amorphous InGaZnO4 with 6.9 OH per nm², surface O atom (bonded to Zn and Ga, and to Ta of the adsorbate; 0.6 Å below the adsorbate-free surface's top heavy atom) beside the adsorbed product of the step O-Ta(NMe2)4* + H2O → O-Ta(NMe2)3(OH)* + HNMe2 (earlier: Ta(NMe2)5 binds at O-H and loses NMe2 as HNMe2), coverage 0.86 per nm²
functional: r²SCAN+rVV10
remark: one small patch, and a learned potential made the glass; the surface is metastable, as it has a lower form; the product may have lower forms
d_O-Zn: 1.89 Å
d_O-Ga: 1.95 Å
r(O_surf–Ta_ads): 2.00 Å